First-principles data

Within HSE, AlPtTa in F-43m is found to have a calculated band gap E_g of 1.21 eV.